{"formula": "Cl6SnZr", "sg": "R-3", "xc": "r2SCAN+D3(BJ)", "remark": "without LO-TO splitting", "top zone-centre optical mode [cm^-1]": 327}
{"formula": "MnCo", "sg": "Pmma", "case": "at 2 GPa", "xc": "r2SCAN meta-GGA", "remark": "without LO-TO splitting", "top zone-centre optical mode [cm^-1]": 327}